Computed values

Formula  Case  Theory  Remark  Bond length F-N [Å]  Bond length F-Mg (to the surface) [Å]  Height above the adsorbate-free surface's top heavy atom [Å]
bare, unpassivated (100) MgO  F atom (in FN; bonded to N, and to Mg of the surface) of reacted NF3 (split into FN (on Mg and O) and 2 × F (on Mg)), coverage 0.71 per nm²  r²SCAN+rVV10  other products may be lower  1.57  2.06  2.0